DFT results

Q: What does DFT-r2SCAN give for MnZn3S4 in Pmn21?
A: The V/N is 20.9 Å^3/atom.

Task: estimate the DFT-r2SCAN result for UCo3 in R-3m.
Answer: V/N 13.8 Å^3/atom

Task: estimate the DFT-r2SCAN result for La5Ni in Cm.
Answer: V/N 33.5 Å^3/atom

Q: What does DFT-r2SCAN give for Eu5Pt4 in Pnma?
A: The V/N is 25.3 Å^3/atom.

Task: estimate the DFT-r2SCAN result for IrFeSc in Imma.
Answer: V/N 15.7 Å^3/atom

Q: What does DFT-r2SCAN give for ZnPt3Ca2Si4 in P-4m2?
A: The V/N is 17.4 Å^3/atom.

Task: estimate the DFT-r2SCAN result for La5Cu2Sn in I4/mcm.
Answer: V/N 29.6 Å^3/atom

Q: What does r2SCAN+U+rVV10 give for VKCs2Br6 in Fm-3m?
A: The V/N is 35.1 Å^3/atom.